r2SCAN meta-GGA gives L12 Ir3Ta (#221) a λ_e-ph of 0.206 and an average distance an electron travels between collisions at 300 K of 21.52 nm.
r2SCAN meta-GGA predicts that Y2ZnAl (Fm-3m) (remark: doubtful: two programs disagree under PBEsol) has a λ_e-ph of 0.274.